First-principles data

We ran RPBE on an ordered alloy with V on 1 of 8 Ti sites in TiN in Fm-3m (neutral Ti7VN8 cell of symmetry Fm-3m) and found that its average lattice parameter a referred to the host unit cell is 4.261 Å.